Computed values

With DFT (PBEsol), we obtain for wurtzite Al₀.₇₅Sc₀.₂₅N with Si on 2.08% of the cation sites and C on 2.08% of the anion sites (zero pressure, one Al₃₅Sc₁₂SiCN₄₇ SQS) a piezoelectrically stiffened longitudinal sound velocity along the c axis of 9.00 km s⁻¹.
With DFT (LDA), we obtain for Ca-Ti co-doped wurtzite GaN with 8.33% Ca and 8.33% Ti on the cation sites (zero pressure, one Ga₄₀Ca₄Ti₄N₄₈ SQS) (remark: not checked against measurements) a piezoelectrically stiffened longitudinal sound velocity along the c axis of 7.49 km s⁻¹.
Calculations on Mg-Ti co-doped wurtzite AlN with 16.7% Mg and 16.7% Ti on the cation sites ((0001) film, 0% epitaxial strain, one Al₃₂Mg₈Ti₈N₄₈ SQS supercell) with r²SCAN+rVV10 (remark: not checked against measurements) yield a piezoelectrically stiffened longitudinal sound velocity along the c axis of 9.40 km s⁻¹.
Calculations on w-AlN:Sb with Sb at 33.3% of cation sites (zero pressure, one Al₃₂Sb₁₆N₄₈ SQS) with DFT (PBEsol) (remark: the gap is narrow, which makes responses unsure) yield a piezoelectrically stiffened longitudinal sound velocity along the c axis of 7.20 km s⁻¹.
With DFT (PBEsol), we obtain for w-Al₀.₆₇Sc₀.₃₃N:Y with Y at 16.7% of cation sites ((0001) film, -1% epitaxial strain, one Al₂₄Sc₁₆Y₈N₄₈ SQS supercell) (remark: not checked against measurements) a piezoelectrically stiffened longitudinal sound velocity along the c axis of 7.55 km s⁻¹.
With DFT (PBEsol), we obtain for Mg-Ta co-doped wurtzite AlN with 16.7% Mg and 8.33% Ta on the cation sites ((0001) film, +3% epitaxial strain, one Al₃₆Mg₈Ta₄N₄₈ SQS supercell) (remark: not checked against measurements) a piezoelectrically stiffened longitudinal sound velocity along the c axis of 7.91 km s⁻¹.
With DFT (PBEsol), we obtain for Zn-V co-doped wurtzite AlN with 4.17% Zn and 2.08% V on the cation sites (zero pressure, one Al₄₅Zn₂VN₄₈ SQS) a piezoelectrically stiffened longitudinal sound velocity along the c axis of 10.38 km s⁻¹.
Calculations on w-AlN:Yb with Yb at 4.17% of cation sites (zero pressure, one Al₄₆Yb₂N₄₈ SQS) with r²SCAN+rVV10 yield a piezoelectrically stiffened longitudinal sound velocity along the c axis of 10.24 km s⁻¹.
Calculations on w-GaN:Sc with Sc at 8.33% of cation sites ((0001) film, -2% epitaxial strain, one Ga₄₄Sc₄N₄₈ SQS supercell) with DFT (r2SCAN) (remark: not checked against measurements) yield a piezoelectrically stiffened longitudinal sound velocity along the c axis of 8.15 km s⁻¹.
Calculations on wurtzite AlN with Li on 4.17% of the cation sites and P on 4.17% of the cation sites (stress-free, one quasi-random Al44Li2P2N48 cell) with DFT (r2SCAN) yield a piezoelectrically stiffened longitudinal sound velocity along the c axis of 10.95 km s⁻¹.
Calculations on wurtzite GaN with Ca on 16.7% of the cation sites and Ta on 8.33% of the cation sites (stress-free, one quasi-random Ga36Ca8Ta4N48 cell) with DFT (LDA) (remark: not checked against measurements) yield a piezoelectrically stiffened longitudinal sound velocity along the c axis of 6.61 km s⁻¹.
Calculations on w-GaN:Sc with Sc at 50% of cation sites ((0001) film, +1% epitaxial strain, one Ga₂₄Sc₂₄N₄₈ SQS supercell) with r²SCAN+rVV10 (remark: not checked against measurements) yield a piezoelectrically stiffened longitudinal sound velocity along the c axis of 6.57 km s⁻¹.
With r²SCAN+rVV10, we obtain for w-AlN:Sc with Sc at 41.7% of cation sites ((0001) film, 0% epitaxial strain, one Al₂₈Sc₂₀N₄₈ SQS supercell) (remark: not checked against measurements) a piezoelectrically stiffened longitudinal sound velocity along the c axis of 8.29 km s⁻¹.
Calculations on w-ZnO:Mg with Mg at 50% of cation sites ((0001) film, -1% epitaxial strain, one Zn₂₄Mg₂₄O₄₈ SQS supercell) with DFT (LDA) (remark: not checked against measurements) yield a piezoelectrically stiffened longitudinal sound velocity along the c axis of 7.34 km s⁻¹.
Calculations on wurtzite AlN with Si on 2.08% of the cation sites and C on 2.08% of the anion sites (zero pressure, one Al₄₇SiCN₄₇ SQS) with r²SCAN+rVV10 yield a piezoelectrically stiffened longitudinal sound velocity along the c axis of 11.22 km s⁻¹.
Calculations on Zn-Hf co-doped wurtzite AlN with 8.33% Zn and 8.33% Hf on the cation sites ((0001) film, +1% epitaxial strain, one Al₄₀Zn₄Hf₄N₄₈ SQS supercell) with DFT (r2SCAN) (remark: not checked against measurements) yield a piezoelectrically stiffened longitudinal sound velocity along the c axis of 8.81 km s⁻¹.
With DFT (r2SCAN), we obtain for Li-Nb co-doped wurtzite GaN with 8.33% Li and 8.33% Nb on the cation sites (zero pressure, one Ga₄₀Li₄Nb₄N₄₈ SQS) (remark: not checked against measurements) a piezoelectrically stiffened longitudinal sound velocity along the c axis of 7.13 km s⁻¹.
Calculations on w-AlN:Gd with Gd at 8.33% of cation sites ((0001) film, -1% epitaxial strain, one Al₄₄Gd₄N₄₈ SQS supercell) with r²SCAN+rVV10 (remark: not checked against measurements) yield a piezoelectrically stiffened longitudinal sound velocity along the c axis of 9.76 km s⁻¹.
Calculations on w-ZnO:Be with Be at 8.33% of cation sites (zero pressure, one Zn₄₄Be₄O₄₈ SQS) with DFT (LDA) (remark: not checked against measurements) yield a piezoelectrically stiffened longitudinal sound velocity along the c axis of 6.77 km s⁻¹.
With DFT (r2SCAN), we obtain for Hf-doped wurtzite Zn₀.₆₇Mg₀.₃₃O with Hf on 2.08% of cation sites and charge-compensating vacancies on 2.08% of cation sites (zero pressure, one Zn₃₀Mg₁₆HfO₄₈ SQS) (remark: not checked against measurements) a piezoelectrically stiffened longitudinal sound velocity along the c axis of 6.14 km s⁻¹.
Calculations on wurtzite Zn0.67Mg0.33O with Be on 8.33% of the cation sites (stress-free, one quasi-random Zn28Mg16Be4O48 cell) with hybrid DFT (HSE06) (remark: not checked against measurements) yield a piezoelectrically stiffened longitudinal sound velocity along the c axis of 7.04 km s⁻¹.
Calculations on w-AlN:Sc with Sc at 41.7% of cation sites (zero pressure, one Al₂₈Sc₂₀N₄₈ SQS) with DFT (LDA) yield a piezoelectrically stiffened longitudinal sound velocity along the c axis of 7.99 km s⁻¹.
With DFT (PBEsol), we obtain for Li-Ta co-doped wurtzite AlN with 16.7% Li and 16.7% Ta on the cation sites (zero pressure, one Al₃₂Li₈Ta₈N₄₈ SQS) a piezoelectrically stiffened longitudinal sound velocity along the c axis of 6.49 km s⁻¹.
With hybrid DFT (HSE06), we obtain for Li-Hf co-doped wurtzite GaN with 4.17% Li and 8.33% Hf on the cation sites (zero pressure, one Ga₄₂Hf₄Li₂N₄₈ SQS) (remark: not checked against measurements) a piezoelectrically stiffened longitudinal sound velocity along the c axis of 7.32 km s⁻¹.
With r²SCAN+rVV10, we obtain for wurtzite GaN with Gd on 8.33% of the cation sites ((0001) film at -1% biaxial strain, one quasi-random Ga44Gd4N48 cell) (remark: not checked against measurements) a piezoelectrically stiffened longitudinal sound velocity along the c axis of 7.46 km s⁻¹.
Calculations on wurtzite AlN with 8.33% La on the cation sublattice, the La atoms filling neighboring basal planes in turn (relaxed lattice, Al₄₄La₄N₄₈ simulation cell) with DFT (r2SCAN) yield a piezoelectrically stiffened longitudinal sound velocity along the c axis of 9.64 km s⁻¹.
Calculations on w-AlN:Lu with Lu at 8.33% of cation sites ((0001) film, 0% epitaxial strain, one Al₄₄Lu₄N₄₈ SQS supercell) with DFT (r2SCAN) (remark: not checked against measurements) yield a piezoelectrically stiffened longitudinal sound velocity along the c axis of 9.41 km s⁻¹.
Calculations on Zn-Ge co-doped wurtzite AlN with 12.5% Zn and 12.5% Ge on the cation sites (zero pressure, one Al₃₆Zn₆Ge₆N₄₈ SQS) with DFT (r2SCAN) yield a piezoelectrically stiffened longitudinal sound velocity along the c axis of 9.89 km s⁻¹.
With DFT (PBEsol), we obtain for Li-Si co-doped wurtzite GaN with 12.5% Li and 25% Si on the cation sites (zero pressure, one Ga₃₀Si₁₂Li₆N₄₈ SQS) (remark: not checked against measurements) a piezoelectrically stiffened longitudinal sound velocity along the c axis of 8.40 km s⁻¹.
With DFT (LDA), we obtain for w-BeO:Mg with Mg at 8.33% of cation sites (zero pressure, one Be₄₄Mg₄O₄₈ SQS) (remark: not checked against measurements) a piezoelectrically stiffened longitudinal sound velocity along the c axis of 11.75 km s⁻¹.
With hybrid DFT (HSE06), we obtain for Li-Ta co-doped wurtzite AlN with 8.33% Li and 8.33% Ta on the cation sites (zero pressure, one Al₄₀Li₄Ta₄N₄₈ SQS) a piezoelectrically stiffened longitudinal sound velocity along the c axis of 8.31 km s⁻¹.
With r²SCAN+rVV10, we obtain for wurtzite Al₀.₇₅Sc₀.₂₅N with Zn on 2.08% of the cation sites and O on 2.08% of the anion sites (zero pressure, one Al₃₅Sc₁₂ZnN₄₇O SQS) a piezoelectrically stiffened longitudinal sound velocity along the c axis of 9.30 km s⁻¹.